Computed values

bare molybdenum (110) substrate, band of the rock of CH3 bonded to Mo and Si (the 3rd highest in wavenumber of 3 such; one mode per cell) at the reacting site after the step SiHMe3 → SiMe3* + H*, 1.1 nm² cell by DFT (PBEsol) (remark: such values missed their lab check in r2SCAN+rVV10; the product may have lower forms) => harmonic frequency 671 cm-1
H-terminated Si(100)-(2×1) (one H per dimer atom), band of the Si-H stretch of SiH bonded to three Si (the lower in wavenumber of 2 such; one mode per cell) at the reacting site after the step Si-H* + Hf(NEt2)4 → Si-Hf(NEt2)3* + HNEt2, 1.2 nm² cell by rev-vdW-DF2 (remark: the product may have lower forms) => harmonic frequency 2060 cm-1
β-Ga₂O₃ in C2/m, Ti-N pair (Ti_Ga–N_O), charge 0, at a 3-fold site of O and a 6-fold site of Ga, Cs symmetry, local vibrational mode: the only one, mainly a stretch of Ti-N by r2SCAN meta-GGA (remark: its lab check passed, but had no case like this) => harmonic vibrational frequency 919 cm-1, ν̃_harm (¹⁴N → ¹⁵N at the defect's N) 894 cm-1, harmonic vibrational wavenumber for ⁴⁶Ti replacing ⁴⁸Ti at an Ti site 1.79 Å from the defect's N 921 cm-1
(101) surface of α-cristobalite SiO₂ with 4.9 Q³ silanols/nm², band of the Si-O stretch of OH bonded to Si (mixed with the motion of the slab's own bonds; the higher in wavenumber of 2 such; 2 modes per cell) at the reacting site before the step O-HfCl3* + N2H4 → O-HfCl2(NHNH2)* + HCl (earlier: HfCl4 binds at O-H and loses Cl as HCl), 1.6 nm² cell by DFT (PBEsol) (remark: such values missed their lab check in r2SCAN+rVV10) => intensity-weighted centroid of the harmonic frequencies 970 cm-1
hydroxyl-terminated α-Al₂O₃(0001) (15.3 μ-OH/nm²), band of the bend of OH bonded to two Al and Hf (the lower in wavenumber of 2 such; 2 modes per cell) at the reacting site after the step O-H* + HfBr4 → O-HfBr3* + HBr, 1.4 nm² cell by r2SCAN+rVV10 (remark: such values missed their lab check in r2SCAN+rVV10; the product may have lower forms) => intensity-weighted centroid of the harmonic frequencies 868 cm-1, harmonic frequency ω of the deuterated analog (D for H) 680 cm-1
(0001)-oriented hexagonal La₂O₃ with a hydroxylated surface (OH coverage: 10.0 nm⁻²), band of the O-H stretch of hydrogen-bonded OH bonded to three La (one mode per cell) at the reacting site after the step O-H* + MoO2Cl2 → O-MoO2Cl* + HCl, 1.2 nm² cell by rev-vdW-DF2 (remark: such values missed their lab check in r2SCAN+rVV10; one of several forms of this termination; the product may have lower forms) => harmonic frequency 3607 cm-1
bare iridium (111) substrate, band of the antisymmetric C-H stretch of CH3 bonded to Ir (2 modes per cell) at the reacting site after the step Pt(MeCp)Me3 → Pt(MeCp)Me2* + Me*, 1.0 nm² cell by rev-vdW-DF2 (remark: such values missed their lab check in r2SCAN+rVV10; other bonds also changed, which the equation doesn't show; the product may have lower forms) => intensity-weighted centroid of the harmonic frequencies 3004 cm-1
ordered Hf₀.₅Zr₀.₅O₂ in Pc, O-Si pair (Oᵢ–Si_Hf), polar orthorhombic phase, Hf and Zr in alternate (001) planes, charge +2, at a 4-fold site of O, C1 symmetry, local vibrational mode: the 3rd highest of 5, mainly a stretch of O-O by PBEsol at r2SCAN's lattice (remark: its lab check passed, but had no case like this) => harmonic vibrational frequency 893 cm-1
bare Al(111), band of the torsion of CH3 bonded to N (3 modes per cell) at the reacting site after the step Hf(NMe2)4 → Hf(NMe2)3* + NMe2*, 1.1 nm² cell by rev-vdW-DF2 (remark: such values missed their lab check in r2SCAN+rVV10; the product may have lower forms) => intensity-weighted centroid of the harmonic frequencies 325 cm-1
β-Si₃N₄(101̄0) surface terminated with 4.5 NH₂ and 4.5 NH per nm², band of the Si-N stretch of NH2 bonded to Si (2 modes per cell) at the reacting site after the step N-H* + HfCl4 → N-HfCl3* + HCl, 1.3 nm² cell by DFT (PBEsol) (remark: such values missed their lab check in r2SCAN+rVV10; the product may have lower forms) => intensity-weighted centroid of the harmonic frequencies 786 cm-1
bare copper (111) substrate, band of the bend of CH bonded to two C and Cu (mixed with the bend of CH bonded to two C; the 3rd highest in wavenumber of 8 such; 2 modes per cell) at the reacting site after the step RuCp2 → Ru(C5H5)* + C5H5*, 0.9 nm² cell by DFT (PBEsol) (remark: such values missed their lab check in r2SCAN+rVV10; the product may have lower forms) => intensity-weighted centroid of the harmonic frequencies 1016 cm-1
bare bixbyite In2O3(111), band of the Hf-Cl stretch of Cl bonded to Hf (mixed with the In-O stretch of O bonded to Hf and two In; the higher in wavenumber of 2 such; one mode per cell) at the reacting site after the step HfCl4 → HfCl3* + Cl*, 1.8 nm² cell by DFT (PBEsol) (remark: such values missed their lab check in r2SCAN+rVV10; the product may have lower forms) => harmonic frequency 376 cm-1
CaF2 in Fm-3m, vacancy of Ca next to interstitial F, charge -1, C3v symmetry, local vibrational mode: the only one, mainly a stretch of F-F by r2SCAN meta-GGA (remark: the structure may be metastable in r2SCAN) => harmonic vibrational frequency 943 cm-1
zincblende GaP, O-N pair (O_P–N_P), charge -1, C1 symmetry, local vibrational mode: the 2nd highest of 5 by HSE06 at r2SCAN's lattice (remark: the cell may be too small) => harmonic vibrational frequency (64-site supercell, single k-point) 525 cm-1
4H-SiC, Mg-B pair (Mg_Si–B_Si), 4H polytype, charge 0, C1 symmetry, local vibrational mode: the 2nd highest of 3, in a phonon gap by PBEsol at r2SCAN's lattice (remark: its lab check passed, but had no case like this; the ground state's spin is unsure) => harmonic vibrational frequency 691 cm-1
OH-terminated amorphous InGaZnO₄ (6.9 OH nm⁻²), band of the O-H stretch of hydrogen-bonded OH bonded to Ga and In (one mode per cell) at the reacting site after the step O-H* + O-AlCl2* → (O)2AlCl* + HCl (earlier: AlCl3 monomer binds at O-H and loses Cl as HCl), 1.2 nm² cell by DFT (PBEsol) (remark: such values missed their lab check in r2SCAN+rVV10; one small patch, and a learned potential made the glass; other bonds also changed, which the equation doesn't show; the product may have lower forms) => harmonic frequency 2678 cm-1
zincblende Si₀.₅Ge₀.₅, O-vacancy pair (Oᵢ–V_Ge), an ordered alloy, charge 0, C2v symmetry, local vibrational mode: the highest of 5, an asymmetric Si-O-Si stretch by r2SCAN meta-GGA => harmonic vibrational frequency 848 cm-1, harmonic vibrational frequency (64-site supercell, single k-point) 844 cm-1, ¹⁸O-labelled mode wavenumber in the harmonic approximation (label replacing the ¹⁶O of the defect) 810 cm-1
zincblende GaAs, H-Se pair (Hᵢ–Se_As), charge 0, C3v symmetry, local vibrational mode: the highest of 2, mainly a stretch of Ga-H by RPBE at r2SCAN's lattice => harmonic vibrational frequency (64-site supercell, single k-point) 1607 cm-1
zinc telluride (ZnTe) in F4̄3m, vacancy-N pair (V_Te–N_Te), charge +1, Cs symmetry, local vibrational mode: the 3rd highest of 6 found about its light atoms, mainly a stretch of Zn-N by r2SCAN meta-GGA (remark: the structure may be metastable in r2SCAN; further local modes may be missing) => harmonic vibrational frequency 475 cm-1, harmonic vibrational frequency (64-site supercell, single k-point) 478 cm-1, ν̃_harm (¹⁴N → ¹⁵N at the defect's N) 461 cm-1
MgO(100) (bare), band of the umbrella of CH3 bonded to Mg and Si (one mode per cell) at the reacting site after the step SiMe3(NMe2) → SiMe3* + NMe2*, 1.4 nm² cell by rev-vdW-DF2 (remark: such values missed their lab check in r2SCAN+rVV10; the product may have lower forms) => harmonic frequency 1214 cm-1
tetragonal SrTiO₃ in I4/mcm, H-Al pair (Hᵢ–Al_Ti), charge 0, C1 but nearly Cs symmetry, local vibrational mode: the highest of 3, mainly a stretch of O-H by RPBE at r2SCAN's lattice (remark: the perfect host has unstable modes in r2SCAN) => harmonic vibrational frequency 3459 cm-1
zinc-blende InP in F-43m, interstitial O, charge 0, C1 but nearly Cs symmetry, local vibrational mode: the 3rd highest of 5 found about its light atoms, mostly of atoms other than the defect's O by HSE06 at r2SCAN's lattice (remark: the defect has a further local mode, which wasn't calculated; may lie within the host's longitudinal optical band) => harmonic vibrational frequency (64-site supercell, single k-point) 362 cm-1
bare rhodium (111) substrate, band of the antisymmetric N-C stretch of CH3 bonded to N (mixed with the rock of CH3 bonded to N; the lower in wavenumber of 2 such; one mode per cell) at the reacting site after the step SiMe3(NMe2) → SiMe3* + NMe2*, 1.0 nm² cell by rev-vdW-DF2 (remark: such values missed their lab check in r2SCAN+rVV10; the product may have lower forms) => harmonic frequency 989 cm-1
hydroxylated monoclinic HfO2(001), with 7.6 bridging OH per nm², band of the O-H stretch of OH bonded to two Hf (one mode per cell) at the reacting site before the step O-H* + O-HfCl3* → (O)2HfCl2* + HCl (earlier: HfCl4 binds at O-H and loses Cl as HCl; one surface proton had also moved), 1.1 nm² cell by r2SCAN+rVV10 (remark: such values missed their lab check in r2SCAN+rVV10) => harmonic frequency 3823 cm-1, anharmonic vibrational frequency in the Morse approximation 3636 cm-1, harmonic frequency ω of the deuterated analog (D for H) 2784 cm-1